DFT results

| Formula | System | Method | Remark | in-plane IR intensity per cell (x + y) [km/mol] |
|---|---|---|---|---|
| α-cristobalite SiO₂(101) slab bearing 4.9 single silanols (≡Si-OH) per square nanometer of surface | band of the Si-O stretch of OH bonded to Si (mixed with the motion of the slab's own bonds; bend of OH bonded to Si; the lower in wavenumber of 2 such; one mode per cell) at the reacting site after the step O-HfI3* + H2S → O-HfI2(SH)* + HI (earlier: HfI4 binds at O-H and loses I as HI), supercell cross-section 1.6 nm² | PBEsol | not checked against measurements; the product may have lower forms; rough, from few k-points | 180 |